Simulation summary

* orthorhombic MnCu5 (Cmmm, orthorhombic): DFT-PBEsol cell volume per atom 11.7 Å^3/atom
* Na2LiRhH6 (P-3m1): DFT-PBEsol (remark: without LO-TO splitting) maximum zone-center phonon frequency (no LO-TO splitting) 1868 cm⁻¹
* MgInSnSb (P4mm), +0.75% uniaxial strain along [001]: WC (remark: doubtful) near-Fermi-level density of states (DOS, window half-width ≈ 0.2 eV) 0.407 states/eV per atom, Fermi velocity averaged over the Fermi surface 9.328 10⁵ m/s
* rhombohedral SiGeSb2Se6 (R3, rhombohedral): r²SCAN+D3(BJ) cell volume per atom 26.5 Å^3/atom
* tetragonal CaAgSn2 (P4/nmm, tetragonal): DFT-PBEsol (remark: without LO-TO splitting) maximum zone-center phonon frequency (no LO-TO splitting) 200 cm⁻¹
* monoclinic TiZn2Al5 (C2/m, monoclinic), -1% (010) biaxial strain: HSEsol cell volume per atom 15.5 Å^3/atom
* MnIn12 (Im-3), at 2 GPa: vdW-DF-cx near-Fermi-level density of states (DOS, window half-width ≈ 0.4 eV) 0.510 states/eV per atom, spin polarization near the Fermi level -18.81 %, highest spin magnetic moment among all atomic sites 3.568 Bohr magnetons
* orthorhombic Fe3Pd3Mn2 (Pmmm, orthorhombic), -0.8% (001) biaxial strain: PET-OMat-S (machine-learned potential) (remark: not the ground state) strain energy 1.316 meV per atom, mean biaxial stress (tension positive) -1.925 GPa
* tetragonal IrCo12Ga3 (P4/mmm, tetragonal): DFT-PBEsol cell volume per atom 11.1 Å^3/atom
* CuBiSb (I4mm), on the lattice of CuInSb: r²SCAN+D3(BJ) near-Fermi-level density of states (DOS, window half-width ≈ 0.2 eV) 0.529 states/eV per atom
* orthorhombic Zn3HgSe4 (Fmm2, orthorhombic), Amm2 configuration: SevenNet-0 (machine-learned potential) cell volume per atom 25.4 Å^3/atom
* BeSn2ZnTe4 (C2/m), -3% biaxial strain in the (001) plane: MS0 near-Fermi-level density of states (DOS, window half-width ≈ 0.2 eV) 0.288 states/eV per atom